Calculated properties

Task: estimate the RPBE at r2SCAN's lattice result for a substitutional titanium impurity at the hafnium site next to a substitutional silicon impurity at the hafnium site in monoclinic hafnium(IV) oxide (#14) (charge 0, C1 symmetry, local vibrational mode: the highest of 2, mainly a stretch of O-Si) (remark: its lab check passed, but had no case like this).
Answer: harmonic frequency 905 cm-1

Task: estimate the r2SCAN with HSE06 band edges result for a substitutional lanthanum impurity at the magnesium site in MgZn7Se8 (#216) (ordered compound, μi set to the pure elements) (remark: not checked against measurements).
Answer: defect formation energy with EF halfway between the VBM and CBM -0.39 eV and most stable charge state with the Fermi level at midgap 1 e

Task: estimate the transition-state theory on r2SCAN+rVV10 result for HfCl4 adsorbed on a full inhibitor layer of tris(dimethylamino)(methyl)silane (bound by SiMe(NMe2)3 → SiC5H15N2* + C2H6N*; 1.3 per nm²) on bare W(110) slab (1.48 nm² surface unit cell) (remark: not checked against measurements; with estimated vibrations).
Answer: activation energy for molecular desorption from the Arrhenius equation at 250 °C 0.36 eV, log10 of the prefactor of molecular desorption in s⁻¹ at 250 °C 16.5, decadic logarithm of the molecular desorption rate constant in s⁻¹ at 150 °C 12.1 and decadic logarithm of the molecular desorption rate constant in s⁻¹ at 250 °C 13.0

Task: estimate the TASK result for MgAlSi (#62) (remark: not checked against measurements).
Answer: ρ₀λ product along a (constant mean free path approximation) 47.5 ×10⁻¹⁶ Ω m², resistivity–mean free path product for transport along b, constant-λ approximation 10.5 ×10⁻¹⁶ Ω m², (ρ₀λ)_c, constant mean free path 13.5 ×10⁻¹⁶ Ω m² and ρλ averaged over directions at constant λ 15.8 ×10⁻¹⁶ Ω m²

Task: estimate the PBEsol on rescaled r2SCAN geometries result for a single F atom inserted into amorphous Ti37Al27C36 (in one cell, at the highest saddle of the easiest endless path, with nearby atoms Al 1.73, Ti 2.01, Al 2.54 Å away, without zero-point energy) (remark: not checked against measurements; a cell of the glass isn't fully settled; for H in metallic glasses such barriers are mostly above the measured ones; a learned potential made the glass).
Answer: permeation activation energy EP per atom with respect to F2 gas -2.18 eV and activation energy for diffusion 1.77 eV

Task: estimate the r2SCAN with HSE06 band edges result for interstitial P in wurtzite ZnO (P63mc) (remark: a lower state may be missing; an unsure finite-size correction; the host's gap may be too narrow; the carriers probably lie mostly on the host's atoms; the guest may have taken a host atom's site).
Answer: (4+/5+) transition level above the valence band 1.95 eV, (4+/5+) transition level below the conduction band 0.59 eV, (+/4+) transition level above the valence band 2.06 eV and (+/4+) transition level below the conduction band 0.48 eV

Task: estimate the HSE06 result for monoclinic (P21/c) ZrO2 with Fe on 12.5% of the cation sites and compensating vacancies on 3.12% of the O sites (stress-free, one quasi-random Zr28Fe4O62 cell).
Answer: orientationally averaged static dielectric constant, clamped cell 20.4, smallest principal value of εr^S (static) 17.4, ε2^S (static, ε1^S ≤ ε2^S ≤ ε3^S, principal values) 21.2 and maximum principal static dielectric constant, strain-clamped 22.5

Task: estimate the ωB97X-D3(BJ) result for gaseous Y(SiH3)3⁻ (doublet, anion of: tris(silyl)yttrium).
Answer: zero-point energy EZP 1.855 eV

Q: What does r2SCAN+rVV10 give for monoclinic P21/c HfO2 with 6.25% cation-site Al doping and 1.56% of O sites vacant for charge compensation (εxx = εyy = +1% referred to the polar phase's (001) plane, this phase's own lowest-energy orientation, one SQS realization, Hf30Al2O63)?
A: The effective coordination number of aluminum is 5.2, the average length of bonds to Al is 1.915 Å, the effective coordination number of hafnium is 6.6, the average length of bonds to Hf is 2.111 Å, the effective coordination number of oxygen is 3.3 and the average length of bonds to O is 2.099 Å.

Q: What does PBEsol on HSE06 geometries give for a native oxygen interstitial next to a substitutional carbon impurity at the silicon site in alpha-quartz silicon(IV) oxide (#154) (charge -1, spin 1/2, about C1 symmetry, nucleus: O with 2 Si at 1.58 to 1.71 Å, 2.34 Å from the atom with the most spin) (remark: this charge is never the stable one)?
A: The isotropic ¹⁷O hyperfine constant A_iso is -14.1 MHz, the anisotropic part b of the ¹⁷O hyperfine interaction (A∥ = a_iso + 2b) is -9.29 MHz, the ¹⁷O quadrupole coupling constant is -4.97 MHz and the Voronoi spin population of the atom is 0.054 electrons.

Task: estimate the CCSD(T)//ωB97X-D3(BJ) result for gaseous OsO2F (name: fluorodioxoosmium) (remark: not checked against measurements).
Answer: vertical IP 10.32 eV, adiabatic ionization energy (AIE) 10.11 eV, vertical electron affinity EA_v 2.27 eV, adiabatic electron affinity (AEA) 2.60 eV and vertical photodetachment energy of the anion 2.81 eV

Q: What does PBE0-D3(BJ) give for the gas-phase reaction Zr(OMe)4(PMe3) → Zr(OMe)4 + PMe3?
A: The reactant Zr-P distance to the leaving group is 2.889 Å, the total WMBO to the leaving ligand is 0.31, the relaxed force constant (1/compliance constant) of the scissile bond is 42 N/m, the net charge on the dissociating ligand in the undissociated reactant from Bader analysis is 0.10 e and the electronic bond dissociation energy without fragment relaxation is 83 kJ/mol.

Task: estimate the r2SCAN result for slip by 1/6[11-2] on (111) in ZnTe (F-43m) (in the glide set, with 2×10²⁰ free electrons per cm³) (remark: not checked against measurements).
Answer: unstable SFE with out-of-plane relaxation only 614 mJ/m², normalized displacement at the GSFE curve maximum, with atoms relaxed only normal to the fault plane 0.5, τ_max (relaxed only along the normal) 8.35 GPa and GSFE at full slip (normal relaxation only) 23.5 mJ/m²

Q: What does optB88-vdW//r2SCAN+rVV10 give for the reaction C6H6N* + H2O → aniline + OH* at a full inhibitor layer of aniline (bound by aniline + OH* → C6H6N* + H2O; 3.9 per nm²) on amorphous Ta2O5 with 4.7×10¹⁴ OH/cm² (1.27 nm² surface unit cell) (remark: r2SCAN+rVV10 missed its lab check on layers' densities and losses; one patch of a glass that a learned potential made; the slab has a lower form)?
A: The Ea from the adsorbed state is 0.56 eV, the ETS − E(separated reactants) is -0.27 eV, the ΔE_rxn (separated reactants → adsorbed products) is -1.29 eV, the reaction energy to the fully separated products, referenced to the separated reactants is 0.26 eV and the by-product desorption energy is 1.54 eV.

Task: estimate the HSE06 result for a single vacancy next to gallium on a lattice site in elemental silicon (spin-1/2 center with charge 0, near-Cs symmetry).
Answer: total gallium spin population 0.00 electrons and total silicon spin population 1.00 electrons

Task: estimate the r2SCAN+rVV10 result for an unsupported (100) nanosheet comprising 6 cationic layers of m-ZrO2 (P21/c) (after adsorption of 3 H2O per 28 Å² on each of the two surfaces) (remark: the same calculation in HSE06 missed its lab check; some molecules are loosely bound and turn easily; sensitive to the arrangement of H; the k-mesh can miss a band edge).
Answer: E_vac − E_VBM(bulk) averaged over both surfaces 6.54 eV